DFT results

amorphous indium gallium oxide with an atomic In:Ga ratio of 1:5, quenched structure 5, no defects / HSE06 ΔSCF on r2SCAN geometries (remark: such values missed their lab check; a learned potential made the glass) / shift in the average binding-energy separation (O 1s minus In 3d) with respect to crystalline In2O3: 0.41 eV / change in mean [BE(O 1s) − BE(Ga 2p)] vs. crystalline β-Ga2O3: -0.14 eV
amorphous indium zinc oxide with an atomic In:Zn ratio of 1:2, quenched structure 4, no defects / r2SCAN ΔSCF (remark: such values missed their lab check; a learned potential made the glass) / shift in the average binding-energy separation (O 1s minus In 3d) with respect to crystalline In2O3: -0.08 eV / shift in the average binding-energy separation (O 1s minus Zn 2p) with respect to crystalline ZnO: -0.46 eV
amorphous oxide with a metal composition of In:Ga:Zn = 4:1:1, defects: none / LAK ΔSCF on r2SCAN geometries (remark: such values missed their lab check; a learned potential made the glass) / highest value over 7 quenched samples of the change in the mean O 1s less In 3d binding-energy difference relative to crystalline In2O3: 0.14 eV / sample-to-sample variation (1σ) of the shift in the average O 1s minus In 3d binding-energy separation for 7 quenched samples: 0.07 eV / change in the average core-level binding-energy difference O 1s minus Zn 2p from crystalline ZnO, average of 7 quenched samples: -0.51 eV / change in mean BE difference (O 1s minus Zn 2p) relative to crystalline ZnO, lower extreme of 7 quenched samples: -0.70 eV / highest value over 7 quenched samples of the change in the mean O 1s less Zn 2p binding-energy difference relative to crystalline ZnO: -0.42 eV / sample-to-sample variation (1σ) of the shift in the average O 1s minus Zn 2p binding-energy separation for 7 quenched samples: 0.09 eV
amorphous indium zinc oxide with an atomic In:Zn ratio of 1:5, quenched structure 3, no defects / r2SCAN ΔSCF (remark: such values missed their lab check; a learned potential made the glass) / shift in the average binding-energy separation (O 1s minus In 3d) with respect to crystalline In2O3: 0.00 eV / shift in the average binding-energy separation (O 1s minus Zn 2p) with respect to crystalline ZnO: -0.41 eV
amorphous indium gallium oxide with an atomic In:Ga ratio of 1:2, quenched structure 4, no defects / LAK ΔSCF on r2SCAN geometries (remark: such values missed their lab check; a learned potential made the glass) / shift in the average binding-energy separation (O 1s minus In 3d) with respect to crystalline In2O3: 0.16 eV / change in mean [BE(O 1s) − BE(Ga 2p)] vs. crystalline β-Ga2O3: -0.28 eV